Calculated properties

1. Hf1 O1 Te1 [P3m1], (11-20) surface plane, d_slab = 7.1 Å: DFT (PBEsol) electron affinity 4.22 eV